Calculated properties

At the r2SCAN+D3(BJ) level, TaNb2MoS8 [Pmm2] (at 1.5 GPa) shows a longest distance from S to its first shell of neighbours of 2.470 Å and a change in volume of -2.916 %.
According to r²SCAN, AlB2-type zirconium boride (-2% uniaxial strain along [1-100]) has a density of states within about 0.2 eV of the Fermi level of 0.098 states/eV per atom, an energy relative to the unstrained cell of 7.232 meV/atom and a uniaxial stress, positive in tension of -11.51 GPa.
According to DFT-LDA, Cd3Sn2Se2Te3 [C2/m] has a volume of 26.2 Å³ per atom.
At the r²SCAN level, Ti2W5 [Fmmm] shows a longest distance from Ti to its first shell of neighbours of 2.766 Å.